When BaVSi2O7 (space group Cmcm) is calculated with r2SCAN+U, the magnetic moment is 0.00 μB per atom.

When Cu on Ga's site in CaGa2O4 (space group P21/c) is calculated with the study of a defect (r2SCAN, against HSE06's band edges), the mid-gap defect formation energy in the most favourable chemical-potential limit is 1.48 eV.

We ran HSE on CsTmW2O8 (space group C2/c, no. 15) (remark: 4f levels left out) and found that its calculated Eg is 5.01 eV.

When Ag16Hg8MnSn7Se32 (space group Cm, no. 8) is calculated with r2SCAN+rVV10, the magnetic moment is 0.05 μB per atom.